{"compound": "C1 Ge4 Si1", "space_group": "P3m1", "method": "LDA", "B0 [GPa]": 96}